Computed values

Q: What does r²SCAN give for Sc₃Ir₂In₃ (space group P6̄2m) (with the lattice vectors of Ti₃Ir₂In₃)?
A: The resistivity ρ at 300 K is 22.3 uOhm cm.

Q: What does HSE06 give for Mg₂Cd₃Se₅ (space group R3̄m)?
A: The calculated electronic band gap is 1.15 eV.